{"formula": "NbPdGa", "sg": "I4mm", "xc": "PBEsol", "C13 [GPa]": 156.5, "C33 [GPa]": 251.1, "C44 [GPa]": 111.8, "orientationally averaged unscreened plasma frequency [eV]": 4.555, "ħω_p,ab [eV]": 4.786, "ħω_p,c [eV]": 4.054}
{"formula": "KRbMg3GeP4", "sg": "P2", "case": "-1.2% uniaxial strain along [001]", "xc": "PBEsol", "remark": "without LO-TO splitting", "highest-frequency Γ mode without LO–TO splitting [cm^-1]": 374}
{"formula": "MgLaSn2", "sg": "P4/mmm", "xc": "optPBE-vdW", "calculated band-gap energy [eV]": 0.0}
{"formula": "Cd5S3Te2", "sg": "#160", "xc": "GAM", "V/N [Å³/atom]": 31}
{"formula": "MoGeP", "sg": "P4/nmm", "xc": "vdW-DF-cx", "D(E) averaged from about 0.2 eV below to about 0.2 eV above E_F [states/eV per atom]": 0.782}
{"formula": "K4H2ClBr", "sg": "#10", "case": "at 6 GPa", "xc": "HSE06+BSE", "E_b (lowest direct exciton) [eV]": 1.026, "optical gap (lowest bright exciton) [eV]": 4.402, "index of refraction at 589 nm (excitons included)": 1.847}
{"formula": "GaB3Sb4", "sg": "Pmm2", "xc": "PBEsol", "formation energy per atom [eV atom⁻¹]": 0.3}
{"formula": "NbTiWSi6", "sg": "#3", "xc": "PBEsol", "remark": "without LO-TO splitting", "highest-frequency Γ mode without LO–TO splitting [cm^-1]": 422}